Simulation summary

According to DFT-LDA, trigonal Zn5CdS4Se2 (P3m1, No. 156) has a volume of 20.5 Å³/atom.